delafossite copper scandium oxide (R-3m), interstitial Cu; hybrid DFT (HSE06); transition level above valence band (+1/0): 2.80 eV; transition level below conduction band (+1/0): 0.80 eV; transition level above valence band (0/-1): 3.19 eV; transition level below conduction band (0/-1): 0.41 eV